- orthorhombic CoCu$_2$Al$_3$ (#42), under 5 GPa pressure: CHGNet 0.3.0 (machine-learned potential) (remark: doubtful: it relaxed to a cell whose proportions differ from the given one's by over 8%) average volume per atom 13.2 Å³/atom
- trigonal Ga$_4$Al$_2$N$_3$As$_3$ (#156): PET-MAD-S 1.6 (machine-learned potential) compression modulus 104 GPa
- cubic PbBi (#221): GGA-PBEsol compression modulus 51 GPa
- tetragonal Fe$_3$Mn (#123): GGA-PBEsol average volume per atom 10.7 Å³/atom
- Ta5Nb5N12 (P321): MACE-MPA-0 (machine-learned potential) G$_{VRH}$ 164.1 GPa, isotropic Young's modulus in the Voigt–Reuss–Hill (VRH) scheme 412.8 GPa, C11 517.3 GPa, C12 198.2 GPa, C13 161.4 GPa, C33 482.2 GPa
- tetragonal Na$_2$Zn (#140): DFT-LDA (remark: doubtful: it relaxed to a cell whose proportions differ from the given one's by over 8%) lowest zone-center optical phonon frequency (negative if imaginary) 80.59 1/cm
- trigonal PbHg$_2$S$_2$Se (#156): GGA-PBE E$_f$ -0.21 eV/atom
- orthorhombic NaNiVO$_4$ (#63): PBE+U cell length a 5.653 Å, b-axis length 8.857 Å, lattice parameter c 6.790 Å